Computed values

crystal, space group, method, formation enthalpy [eV atom⁻¹]
CdScCsS3, Cmcm, SOGGA, -1.32